DFT (r2SCAN) run on Ga7AlAs8 in F-43m, La on Al's site, an ordered alloy finished: Bader charge of the La atom (defect charge 0) = 1.57 e